crystal  system  method  remark  result
α-cristobalite SiO2(101) with 4.9 single Si-OH groups per nm²  reaction O-ZrCl3* + H2O → O-ZrCl2(OH)* + HCl (co-reactant's ligand exchange; following O-H* + ZrCl4 → O-ZrCl3* + HCl; the grafted Zr is bonded to one O and one OH of the surface), surface cell area 1.63 nm²  transition-state theory on RPBE//r2SCAN+rVV10  r2SCAN+rVV10 missed its lab check on barriers; the products lie above the transition state  lg(r/s⁻¹) per free surface site, gas → TS, 1 Torr, 200 °C -0.5; lg(r/s⁻¹) per free surface site, gas → TS, 1 Torr, 300 °C 0.1; lg(r/s⁻¹) per free surface site, gas → TS, 1 Torr, 400 °C 0.6; log₁₀ of the first-order rate constant for reaction from the adsorbed state, in s⁻¹, at 100 °C 3.9; log₁₀ of the first-order rate constant for reaction from the adsorbed state, in s⁻¹, at 200 °C 6.0; log₁₀ of the first-order rate constant for reaction from the adsorbed state, in s⁻¹, at 300 °C 7.3
H-terminated Si(001)-(2×1) with nonrebonded SB steps  reaction Si2H6(g) + H* → Si2H5* + H2(g) (exchange with a surface group; the molecule's Si atom gives one of its own H atoms to the leaving group, and takes the surface's) at a surface Si atom at a step's edge, surface cell area 4.73 nm²  transition-state theory on r2SCAN+rVV10  not checked against measurements  lg(r/s⁻¹) per free surface site, gas → TS, 1 Torr, 400 °C -9.8; lg(r/s⁻¹) per free surface site, gas → TS, 1 Torr, 600 °C -6.5; lg(r/s⁻¹) per free surface site, gas → TS, 1 Torr, 800 °C -4.5; lg(r/s⁻¹) per free surface site, gas → TS, 1 Torr, 1000 °C -3.0; log₁₀ of the first-order rate constant for reaction from the adsorbed state, in s⁻¹, at 400 °C -1.6; log₁₀ of the first-order rate constant for reaction from the adsorbed state, in s⁻¹, at 600 °C 1.9
β-Si3N4(0001) (NH2: 6.0 nm⁻², NH: 6.0 nm⁻²)  etch step (*N)2(*NH)Si(OH) + H2O(g) → (*N)2Si(OH)2···*NH2 (H2O adding across the Si-N back bond (to *NH), with a neighbouring group of the surface as the proton's relay), 1.50 nm² supercell  transition-state theory on r2SCAN+rVV10  this method missed its lab check on barriers  common logarithm of the rate in s⁻¹ per empty site for crossing the barrier from the gas at 1 Torr and 25 °C -24.2; common logarithm of the rate in s⁻¹ per empty site for crossing the barrier from the gas at 1 Torr and 250 °C -13.3; common logarithm of the rate in s⁻¹ per empty site for crossing the barrier from the gas at 1 Torr and 600 °C -7.5; base-10 logarithm of the first-order rate constant in s⁻¹ for reaction of the adsorbed reactant at 25 °C -22.8; base-10 logarithm of the first-order rate constant in s⁻¹ for reaction of the adsorbed reactant at 250 °C -8.4; base-10 logarithm of the first-order rate constant in s⁻¹ for reaction of the adsorbed reactant at 600 °C -0.8
Si0.5Ge0.5(100)(2×1) with one F per dimer atom  etch step (*Ge)2(*SiF)GeF + HF(g) → (*Ge)2GeF2 + *SiHF (HF breaking the Ge-Si dimer bond), surface unit cell of 1.22 nm²  transition-state theory on r2SCAN+rVV10  this method missed its lab check on barriers; one random arrangement of the alloy  log10 of the pseudo-first-order rate constant in s⁻¹ per free site, from the gas at 1 Torr and 25 °C -15.3; log10 of the pseudo-first-order rate constant in s⁻¹ per free site, from the gas at 1 Torr and 250 °C -7.4; log10 of the pseudo-first-order rate constant in s⁻¹ per free site, from the gas at 1 Torr and 600 °C -3.1; log10 of the first-order rate constant in s⁻¹ for reaction of the adsorbed reactant at 25 °C -12.4; log10 of the first-order rate constant in s⁻¹ for reaction of the adsorbed reactant at 250 °C -1.5; log10 of the first-order rate constant in s⁻¹ for reaction of the adsorbed reactant at 600 °C 4.3
otherwise hydrogen-terminated 4H-SiC(000-1) surface with steps one bilayer high  reaction SiCl4(g) → SiCl3* + Cl* (dissociative adsorption) at two neighbouring atoms of a step's edge (bare Si and bare Si), surface cell area 2.62 nm²  transition-state theory on rev-vdW-DF2//r2SCAN+rVV10  r2SCAN+rVV10 missed its lab check on barriers; a spin crossing wasn't calculated; a structure isn't fully relaxed; its electronic state is in doubt  lg(r/s⁻¹) per free surface site, gas → TS, 1 Torr, 1100 °C 2.9; lg(r/s⁻¹) per free surface site, gas → TS, 1 Torr, 1350 °C 2.9; lg(r/s⁻¹) per free surface site, gas → TS, 1 Torr, 1600 °C 2.9
Ge(111):H  reaction GeH3(g) + H* → GeH4(g) (abstraction by a radical) at a surface Ge atom, surface cell area 1.25 nm²  transition-state theory on HSE06-D3(BJ)//r2SCAN+rVV10 with a ωB97M-V cluster correction  r2SCAN+rVV10 missed its lab check on barriers  lg(r/s⁻¹) per free surface site, gas → TS, 1 Torr, 300 °C 2.8; lg(r/s⁻¹) per free surface site, gas → TS, 1 Torr, 400 °C 3.0; lg(r/s⁻¹) per free surface site, gas → TS, 1 Torr, 500 °C 3.2; log₁₀ of the first-order rate constant for reaction from the adsorbed state, in s⁻¹, at 300 °C 10.7; log₁₀ of the first-order rate constant for reaction from the adsorbed state, in s⁻¹, at 400 °C 11.1; log₁₀ of the first-order rate constant for reaction from the adsorbed state, in s⁻¹, at 500 °C 11.4
a-Si2N2O with coverages of 1.7 nm⁻² for NH2, 3.4 nm⁻² for OH and 3.4 nm⁻² for NH  etch step (*NH)2(*O)Si(OH) + H2O(g) → (*NH)(*O)Si(OH)2 + *NH2 (H2O breaking the Si-N back bond), cleavage of the 1.73 Å bond of the Si initially coordinated by O at 1.62 and 1.66 Å and N at 1.70 and 1.73 Å, cell area 1.18 nm²  transition-state theory on r2SCAN+rVV10  this method missed its lab check on barriers; its edge-sharing tetrahedra may be unusually reactive; one patch of a glass that a learned potential made; one site of one small amorphous model; the surface is metastable, as it has a lower form  common logarithm of the rate in s⁻¹ per empty site for crossing the barrier from the gas at 1 Torr and 250 °C -5.8; common logarithm of the rate in s⁻¹ per empty site for crossing the barrier from the gas at 1 Torr and 600 °C -2.9; base-10 logarithm of the first-order rate constant in s⁻¹ for reaction of the adsorbed reactant at 25 °C -12.0; base-10 logarithm of the first-order rate constant in s⁻¹ for reaction of the adsorbed reactant at 250 °C -1.8; base-10 logarithm of the first-order rate constant in s⁻¹ for reaction of the adsorbed reactant at 600 °C 3.6
clean TiO2-terminated (001) surface of tetragonal SrTiO3  etch step Cl2(g) → Cl (on 1 O and 1 Ti) + Cl (on 1 Ti) (Cl2 breaking its Cl-Cl bond), surface unit cell of 1.21 nm²  transition-state theory on r2SCAN+rVV10  not checked against measurements; a lower path may exist  log10 of the pseudo-first-order rate constant in s⁻¹ per free site, from the gas at 1 Torr and 250 °C 4.7; log10 of the pseudo-first-order rate constant in s⁻¹ per free site, from the gas at 1 Torr and 600 °C 3.6; log10 of the first-order rate constant in s⁻¹ for reaction of the adsorbed reactant at 25 °C 6.8; log10 of the first-order rate constant in s⁻¹ for reaction of the adsorbed reactant at 250 °C 9.1; log10 of the first-order rate constant in s⁻¹ for reaction of the adsorbed reactant at 600 °C 10.3